Computed values

Compound & Symmetry & Case & Theory & Remark & Surface formation energy [J m-2] \\
\hline
cubic Li2MgTl & Fm-3m, No. 225 & (110)-oriented surface, 4.7 Å film & GGA-PBE & doubtful: it includes the strain energy of another functional's geometry & 0.51 \\
tetragonal WGeSi & I4mm, No. 107 & (100)-oriented surface, 4.9 Å film & PET-OMat-S (machine-learned potential) & - & 1.99 \\